| compound | space group | system | functional | remark | top optical phonon [cm⁻¹] |
|---|---|---|---|---|---|
| ScTa2Ga4 | I4/mmm | - | MACE-MPA-0 (machine-learned potential) | without LO-TO splitting | 199 |
| Ca$_{2}$SO | Pmma | - | MACE-MPA-0 (machine-learned potential) | without LO-TO splitting | 356 |
| Zn$_{2}$Si$_{2}$P$_{3}$Sb | C2 | - | PBEsol | without LO-TO splitting | 470 |
| PbHgTe2 | C2/m | - | MACE-MPA-0 (machine-learned potential) | without LO-TO splitting | 93 |
| NiGaPb$_{2}$O$_{6}$ | R3 | - | CHGNet 0.3.0 (machine-learned potential) | without LO-TO splitting | 486 |
| Mg4Au8Al3Si | Pm-3m | - | PBEsol | without LO-TO splitting | 290 |
| Lu$_{2}$PN$_{2}$ | I4/mmm | - | MACE-MPA-0 (machine-learned potential) | without LO-TO splitting | 531 |
| C$_{8}$H$_{6}$F$_{3}$NO | P$\bar{1}$ | external pressure of 1.5 GPa | r²SCAN+D3(BJ) | without LO-TO splitting | 3465 |
| AuSnBi | R$\bar{3}$m | - | rVV10 | without LO-TO splitting | 115 |
| Au3SbO4 | P-43n | - | MACE-MPA-0 (machine-learned potential) | without LO-TO splitting | 539 |
| ScPb$_{2}$NbO$_{6}$ | Amm2 | - | PBEsol | without LO-TO splitting | 733 |
| Zn2Fe3Ho | P6/mmm | - | r²SCAN | without LO-TO splitting | 286 |
| Rb$_{3}$TaSeTe$_{3}$ | R3m | - | PBEsol | without LO-TO splitting | 280 |
| Ir$_{4}$AgCu | Amm2 | - | PET-OMat-S (machine-learned potential) | without LO-TO splitting | 211 |
| Ti$_{3}$NbCo$_{2}$ | P4/mmm | - | PET-OMat-S (machine-learned potential) | without LO-TO splitting | 309 |
| MnGe4Te5 | I4 | - | PET-OMat-S (machine-learned potential) | not the ground state; without LO-TO splitting | 143 |
| Rb2MgHgF6 | Fm-3m | - | PBEsol+D3 | without LO-TO splitting | 497 |
| Hf$_{3}$Nb$_{3}$Ir$_{2}$ | Pmm2 | - | PBEsol | without LO-TO splitting | 285 |
| Hf$_{5}$C$_{4}$P | Immm | - | MACE-MPA-0 (machine-learned potential) | without LO-TO splitting | 595 |
| LuAsSb | P4/nmm | - | PBEsol | without LO-TO splitting | 156 |
| Sr2ScRuO6 | P4/mmm | - | SevenNet-0 (machine-learned potential) | without LO-TO splitting | 692 |
| Ni$_{5}$S | C2/m | - | HSE06 | doubtful: a missing or small moment may come from starting with too little spin, or none; without LO-TO splitting | 450 |
| Ta8Cd | I4/mmm | - | PET-OMAD-S (machine-learned potential) | without LO-TO splitting | 169 |
| NbNi6Ge6 | P6/mmm | - | PBEsol | without LO-TO splitting | 361 |
| GaBPAs | R3m | -1.2% isotropic strain within the (0001) plane | BEEF-vdW | without LO-TO splitting | 699 |
| CrTa$_{2}$CN$_{2}$ | I4/mmm | - | PET-OMat-S (machine-learned potential) | without LO-TO splitting | 825 |
| V6CoSi7 | P4/mmm | - | PBEsol | without LO-TO splitting | 411 |
| TiV$_{2}$Cr | Fm$\bar{3}$m | - | HSE06 | without LO-TO splitting | 255 |
| SrB$_{2}$PbS$_{6}$ | R$\bar{3}$ | - | MACE-MPA-0 (machine-learned potential) | without LO-TO splitting | 683 |
| C4H12AuN2O6 | C2/c | cell parameters taken from C4H12CuN2O6 | r²SCAN+D3(BJ) | without LO-TO splitting | 3444 |
| Pd$_{6}$NiGa | P4/mmm | - | PET-OMat-S (machine-learned potential) | without LO-TO splitting | 215 |
| CaMgCu$_{4}$O$_{6}$ | Pmm2 | - | PET-OMat-S (machine-learned potential) | without LO-TO splitting | 583 |